Calculated properties

* beta-Ga2O3 (C2/m), Ca on Ga's site next to Zn on Ga's site, charge -1, spin 1/2, on the Ga site with 4 O at a mean 1.84 Å and the Ga site with 6 O at a mean 2.00 Å, about C1 symmetry, nucleus: O with 3 Ga at 1.87 to 2.00 Å, 2.5 Å from the atom with the most spin: r2SCAN on HSE06 geometries (remark: in a test radical the isotropic part was over 25% off the all-electron value) isotropic part of the ¹⁷O hyperfine tensor -39.2 MHz, ¹⁷O anisotropic hfi parameter (A∥ − a)/2 -26.3 MHz
* gas-phase reaction CH2CCHNH2 → CH2CCNH + H2: CCSD(T)//PBE0-D3(BJ) (remark: not checked against measurements) reaction enthalpy at 298 K 136.3 kJ/mol
* N2H4* dissociation into NH2NH* + H* on the Ru(10-15) surface at an acac coverage of 1.8 nm⁻², 1.69 nm² cell, acac: acetylacetonate: rev-vdW-DF2 (remark: this method missed its lab check on clean surfaces' barriers) activation energy from the adsorbed reactant 0.86 eV, reverse activation energy relative to the separately adsorbed products 1.01 eV
* trigonal tantalum heminitride (P-31m, no. 162), Be(N) center, the lowest of the inequivalent sites: RPBE on r2SCAN geometries (remark: not checked against measurements) solution energy of Be relative to bulk Be and N2 3.16 eV
* Al8SbAs7 (F-43m), Si on Al's site, an ordered alloy, on the 16e site with 3 As + 1 Sb neighbours at a mean 2.49 Å: DD-RSH-CAM shortest Si–As bond length, q = +1 2.39 Å, Δr(Si) from the lattice site, q = +1 0.02 Å
* a free-standing (011) film of 8 cation layers cut from polar orthorhombic (Pca21) Hf0.5Zr0.5O2, polar axis c, Hf and Zr in alternate planes, with 1 × (Cl⁻ added on the positive face and H⁺ added on the negative face) per 37 Å² cell: one-shot HSE06 on r2SCAN+rVV10 orbitals and geometries (remark: not checked against measurements; the bare film is only metastable; sensitive to the arrangement of H) ionization potential change ΔI compared with the bare slab (bulk valence band top to vacuum level, both faces averaged) 1.22 eV
* ZnInGaO4 (R3m), Sr on Ga's site, ordered model, charge -1, no free-carrier scattering, 1e20 defects/cm³, 300 K, relaxation-time approximation: HSE06 (partly with r2SCAN force constants) + T-matrix and Boltzmann transport (remark: the same calculation in r2SCAN missed its lab check on dopants that give free carriers; the defect's scattering is probably a little low; the real, disordered material conducts heat much less well) frequency at which the cumulative κ_L reaches 50% of its total 1.3 THz, phonon mean free path at 50% cumulative thermal conductivity 230 nm
* α-cristobalite SiO2(101) with single silanols (one OH per surface Si) at 4.9 per nm², reaction O-Ni(acac)* + HCOOH → O-Ni(O2CH)* + Hacac (co-reactant's ligand exchange; following O-H* + Ni(acac)2 → O-Ni(acac)* + Hacac; the grafted Ni is bonded to one O and one OH of the surface), 1.63 nm² cell: r2SCAN+rVV10 Bader charge of the reacting Ni atom at the transition state 1.37 e, Bader charge of the reacting H atom at the transition state 0.65 e
* HfAl2O5 glass, one Ar atom, at one cell's lowest site, centred 2.03 Å from the nearest atom of the undisturbed glass, closest contact Ar to O 2.67 Å: r2SCAN on r2SCAN+rVV10 geometries (remark: not checked against measurements; a learned potential made the glass; bonds of the glass change) insertion energy (from the gas phase, negative when bound) 1.76 eV
* Al3O3N glass, one Kr atom, at one cell's bottleneck, in a ring of 6 Al, 3 N and 3 O atoms, centred 1.59 Å from the nearest atom of the undisturbed glass, closest contact Kr to Al 2.43 Å: r2SCAN+rVV10 (remark: a learned potential made the glass; bonds of the glass change; one of the path's saddles is unconfirmed, so the barrier may be too low; a lower path may be missing) hopping distance for the barrier crossing 2.0 Å, largest net host-atom displacement for the hop across the barrier 1.7 Å, barrier height of that single hop above the higher of its two minima, at coarser numerical settings 0.36 eV, saddle-point energy of that single hop relative to its lower-energy endpoint (lower-precision settings) 1.90 eV
* hexagonal gallium(III) nitride, Fe(Ga)-Zn(Ga) complex, charge -1, spin 5/2, about Cs symmetry, nucleus: Zn with 4 N at 2.02 to 2.03 Å, part of the defect, 3.17 Å from the atom with the most spin: hybrid DFT (HSE06) eQV_zz/h (⁶⁷Zn) 3.05 MHz, asymmetry of the EFG tensor 0.46, Voronoi atomic spin population ρ 0.011 electrons, site-projected net spin of s character (PAW sphere) 0.001 electrons, local p-channel spin population (PAW-sphere projection) 0.005 electrons, atomic d spin population ρ_d (PAW sphere) 0.005 electrons
* excess Ni atom in non-crystalline ZrSiO4, charge +2, mean over cells: PBEsol on r2SCAN geometries (remark: not checked against measurements; a learned potential made the glass) ΔE‡ for 10 Å migration from the lowest-energy site 1.76 eV
* MgF2(110), reaction Mg(OCH3)* + F* + Si(CH3)3(OCH3)(g) → Mg(OCH3)2* + SiF(CH3)3(g) at a top Mg atom (originally bonded to 5 F), 1.58 nm² cell: RPBE//r2SCAN+rVV10 (remark: not checked against measurements; a state may be metastable) reaction energy of ligand uptake 0.43 eV
* orthorhombic titanium disilicide (Cmcm, no. 63), In(Ti) center: optB86b-vdW on r2SCAN geometries (remark: not checked against measurements) In impurity formation energy, referenced to bulk In and bulk Ti 5.64 eV
* hydroxylated bixbyite Y2O3(111), with 3.1 bridging OH per nm², surface O atom (bonded to 3 Y, and to Zn of the adsorbate; 0.4 Å below the adsorbate-free surface's top heavy atom) beside the adsorbed product of the step O-H* + ZnEt2 → O-ZnEt* + C2H6, coverage 0.52 per nm²: HSE06 ΔSCF on r2SCAN+rVV10 geometries (remark: its lab check passed, but had no case like this; the product may have lower forms) O 1s core ionization energy (relative to the vacuum level of the surface with no adsorbate, calibrated using one experimental peak) 532.89 eV, O 1s chemical shift referenced to the substrate's own O 1s line 0.09 eV
* Si(111), with one OH on each top Si atom, reaction O-H* + SiH3(NiPr2) → O-SiH3* + HNiPr2 (first ligand exchange), 1.15 nm² cell: HSE06-D3(BJ)//r2SCAN+rVV10 with a CCSD(T) cluster correction (remark: not checked against measurements) energy change on reactant adsorption (adsorbed minus separated) -0.57 eV, reaction energy with reactants and products at infinite separation -0.84 eV, reaction energy ΔE from non-interacting reactants to adsorbed products, desorption not included -1.17 eV, energy of desorption of the volatile reaction product 0.33 eV
* reaction HCOOH* → HCO* + OH* on Rh(111) precovered with 2.5 Me-amd per nm², 1.57 nm² cell, Me-amd: N,N'-dimethylacetamidinate: optB88-vdW//rev-vdW-DF2 (remark: the same calculation in rev-vdW-DF2 missed its lab check on clean surfaces' barriers; the barrier may be too high, as the path starts above the reactants' lowest state; any barrier to entering the layer is left out) saddle-point energy with respect to the gaseous reactant -0.44 eV
* 2H-aluminium nitride, Zr(Al)-v(N) complex, charge +1, spin 1/2, about Cs symmetry, nucleus: Al with 3 N at 1.86 to 1.90 Å, 2.91 Å from the atom with the most spin: r2SCAN on HSE06 geometries quadrupole coupling constant C_Q(²⁷Al) 10.9 MHz, Voronoi atomic spin population ρ 0.153 electrons
* non-crystalline In-Ga oxide of metal composition In:Ga = 1:5, O atom (bonded to 3 Ga; 2.55 Å from the defect) at an O vacancy holding one H (charge +1; as H on metal; the missing O was bonded to 1 In and 2 Ga; nearest metals Ga at 1.7 Å, In at 2.2 Å, Ga at 2.8 Å, Ga at 3.0 Å and Ga at 3.3 Å): DFT (r2SCAN) (remark: not checked against measurements; a learned potential made the glass; includes a lasting rearrangement of the glass; without the cell's charged background, about 0.2 eV higher per unit of positive charge; with the core hole its sign may differ) O 1s XPS binding energy shift (initial-state approximation) referenced to the mean of all O sites in the defect-free film 0.25 eV, ΔE_B(O 1s, initial state) with respect to the same site in the defect-free cell 0.29 eV
* triclinic ordered GeSe0.75S0.25 (P-1, no. 2), Si(i) center, an ordered alloy: hybrid DFT (HSE06) (remark: a charge may not be stable; a lower state may be missing; a further charge may be stable; this method missed its lab check) highest stable charge q 4 e
* gas-phase formation of AlH(CH3)F and SiF3CH3 from AlH(CH3)2 and SiF4 via ligand exchange: ωB97M-V//ωB97X-D3(BJ) Eckart tunneling correction factor for the highest transition state at 100 °C 1, Eckart tunneling correction factor for the highest transition state at 200 °C 1, Eckart tunneling correction factor for the highest transition state at 300 °C 1, Eckart tunneling correction factor for the highest transition state at 400 °C 1
* H diffusion in bulk Cu: r2SCAN+rVV10 (remark: the same calculation in r2SCAN missed its lab check) energy penalty for substitutional occupancy by H relative to its most stable state there 1.05 eV, energy of H in the interstitial position above its ground-state configuration there 0.00 eV
* SiHCl3 on the Si-terminated PtSi(011) surface (axes b < a < c) with a precoverage of 17.7 Pt per nm², 1.58 nm² cell: rev-vdW-DF2 (remark: an adsorbed state may be short-lived; it may split as it lands) q_ads (Bader) 0.07 e, Δφ on adsorption -0.29 eV, harmonic ν_max of the adsorbate 1917 cm⁻¹
* Ta(NtBu)(NEt2)3 adsorbed on bare bixbyite In2O3(111), coverage 0.56 per nm², intact: r2SCAN+rVV10 distortion energy of the surface on adsorption 0.79 eV, E_def(adsorbate) 1.79 eV, interaction energy of the strained adsorbate and surface in the distortion/interaction analysis -5.20 eV, nonlocal vdW term of the adsorption energy -1.42 eV